With r²SCAN+U, we obtain for Cs$_9$Ni$_8$O$_{17}$ (Imm2, #44) an enthalpy of formation of -1.20 eV/atom.